Simulation summary

r2SCAN+rVV10 run on HfO2(-111) (monoclinic, fluorinated surface, 18.3 F/nm²), etch step *HfF5 + *O + HF(g) + H2O(g) → *HfF5-F + *O-H + H2O(g) (HF splitting its H-F bond over HfF5 and O, with H2O as the proton's relay), simulation cell with a 1.31 nm² cross-section parallel to the surface (remark: not checked against measurements; the surface is metastable, as it has a lower form) finished: pre-reaction coadsorption energy of both molecules, negative when bound = -1.86 eV
RPBE//r2SCAN+rVV10 run on dimerized Ge(100)-(2×1) with one terminal Ge-H bond per dimer atom, etch step (*Ge)2(*GeH)GeF + HF(g) + H2O(g) → (*Ge)(*GeH)GeF2 + *GeH + H2O(g) (HF breaking the Ge-Ge back bond, with H2O as the proton's relay), computational cell spanning 1.28 nm² in the surface plane (remark: not checked against measurements) finished: ΔE_ads of the co-adsorbed reactant pair (negative if favorable) = -0.24 eV, E_rxn (non-interacting products minus non-interacting reactants) = 0.41 eV, reaction energy from separated reactants to adsorbed products = 0.37 eV, E_des of the gaseous product = 0.04 eV
RPBE//r2SCAN+rVV10 run on Si(111) covered by 1 ML H (one per top Si atom), etch step (*Si)2Si(OH)2 + H2O(g) + H2O(g) → (*Si)Si(OH)3 + *SiH + H2O(g) (H2O breaking the Si-Si back bond, with a second H2O as the proton's relay; once the site has reacted with 1 H2O), simulation cell with a 1.15 nm² cross-section parallel to the surface (remark: not checked against measurements) finished: pre-reaction coadsorption energy of both molecules, negative when bound = -0.45 eV
HSE06-D3(BJ)//r2SCAN+rVV10 with a CCSD(T) cluster correction run on a-SiO2 surface with OH coverage of 4.1 nm⁻², etch step (*O)3SiF + H2O(g) + H2O(g) → (*O)2SiF(OH) + *OH + H2O(g) (H2O breaking the Si-O back bond, with a second H2O as the proton's relay), 1.45 nm² slab cell, reaction at the Si with starting bonds of 1.58 Å to F and 1.60, 1.61 and 1.63 Å to O, of which the 1.61 Å one is cleaved (remark: not checked against measurements; one patch of a glass that a learned potential made; one site of one small amorphous model; the reference surface relaxed to a lower form; the surface is metastable, as it has a lower form) finished: ΔE_ads of the co-adsorbed reactant pair (negative if favorable) = -1.11 eV
HSE06-D3(BJ)//r2SCAN+rVV10 run on hydroxylated m-ZrO2(-111) (4.5 bridging OH nm⁻²), etch step *Zr + *OH + HF(g) + HF(g) → *Zr-F + HF(g) + H2O(g) (HF turning OH into H2O, with a second HF as the proton's relay), simulation cell with a 1.33 nm² cross-section parallel to the surface (remark: not checked against measurements) finished: pre-reaction coadsorption energy of both molecules, negative when bound = -1.72 eV, energy of the separated products relative to the separated reactants = -0.53 eV, reaction energy from the separated reactants to the adsorbed products, before desorption = -2.42 eV, desorption energy (E_des) of both product molecules = 1.89 eV
HSE06-D3(BJ)//r2SCAN+rVV10 run on (0001) surface of β-Si3N4 covered by 6.0 NH2 and 6.0 NH per nm², reaction N-Hf(C5H5)(NMe2)2* + NH3 + NH3 → N-Hf(C5H5)(NH2)(NMe2)* + HNMe2 + NH3 (co-reactant's ligand exchange; following N-H* + HfCp(NMe2)3 → N-Hf(C5H5)(NMe2)2* + HNMe2; the grafted Hf is bonded to one NH of the surface), cell cross-section 1.50 nm² parallel to the surface (remark: not checked against measurements) finished: E_ads of both co-adsorbed molecules before reaction (negative if bound) = -0.78 eV, reaction energy with both reactants and products at infinite separation = 0.08 eV, E(separated products, best site found) − E(separated reactants) = -0.18 eV, reaction energy from separated reactants to adsorbed products, before desorption = -0.29 eV, desorption energy E_des of both volatile products = 0.37 eV
HSE06-D3(BJ)//r2SCAN+rVV10 with a ωB97M-V cluster correction run on Si0.5Ge0.5(100)-2×1 with one H saturating the dangling bond of each dimer atom, etch step (*Ge)2Si(OH)2 + H2O(g) + H2O(g) → (*Ge)Si(OH)3 + *GeH + H2O(g) (H2O breaking the Si-Ge back bond, with a second H2O as the proton's relay; once the site has reacted with 1 H2O), at the Si atom initially bonded to two O (1.64, 1.65 Å) and two Ge (2.38, 2.39 Å), 2.38 Å bond cleaved, 1.22 nm² surface cell (remark: not checked against measurements; one random arrangement of the alloy) finished: ΔE_ads of the co-adsorbed reactant pair (negative if favorable) = -0.97 eV, E_rxn (non-interacting products minus non-interacting reactants) = -0.78 eV, reaction energy from separated reactants to adsorbed products = -1.04 eV, E_des of the gaseous product = 0.26 eV
rev-vdW-DF2//r2SCAN+rVV10 run on hydroxylated anatase TiO2(001), with 4.7 terminal OH per nm², etch step *Ti + *OH + HF(g) + H2O(g) → *Ti-F + H2O(g) + H2O(g) (HF turning OH into H2O, with H2O as the proton's relay), 1.28 nm² cell (remark: not checked against measurements) finished: pre-reaction coadsorption energy of both molecules, negative when bound = -1.46 eV